First-principles data

tantalum ruthenium boride (Ta7Ru6B8) in P6/m
functional: r2SCAN+rVV10
volumetric mass density: 13.43 g/cm³
E_hull (compound itself excluded from the hull): -15 meV per atom
cohesive energy of the solid: 7.81 eV/atom
electronic density of states at the Fermi level N(EF): 0.42 per eV per atom

zirconium titanium oxide (Zr2TiO6) in P21/c
functional: r²SCAN
volumetric mass density: 5.18 g/cm³
E_hull (compound itself excluded from the hull): 47 meV per atom
cohesive energy of the solid: 7.23 eV/atom